Simulation summary

r²SCAN molecular dynamics gives one impact of a neutral 50 eV Ar atom on bare m-HfO2(-111) surface (off-normal angle 55°, line of incidence missing O at 0.6 Å below the top by 1.49 Å and Hf at 0.9 Å below the top by 0.70 Å, substrate at 0 K, z measured downward from the highest host atom, z < 0 above) (remark: one trajectory, not a mean) an E_kin,slab(t = 105.8 fs) of 12.21 eV, an E_kin,slab(t = 147.7 fs) of 12.33 eV and an E_kin,slab(t = 314.3 fs) of 10.08 eV.

r²SCAN molecular dynamics predicts that one impact of a neutral 50 eV Ar atom on α-quartz SiO2(0001) (9.7 geminal silanols per nm²) with 9.7 OH per nm² replaced by Cl (incidence normal to the surface, impact site 0.1 Å from the uppermost Si atom, passing 1.31 Å from Cl sitting 1.5 Å above the top and 0.10 Å from Si sitting at the top, target at 0 K, depths relative to the host's topmost atom, positive down) (remark: one trajectory, not a mean) has an E_kin,slab(t = 0.8 fs) of 0.00 eV, an E_kin,slab(t = 5 fs) of 0.00 eV, an E_kin,slab(t = 9.2 fs) of 0.01 eV, an E_kin,slab(t = 13.4 fs) of 0.20 eV, an E_kin,slab(t = 17.8 fs) of 2.39 eV and an E_kin,slab(t = 23.7 fs) of 10.43 eV.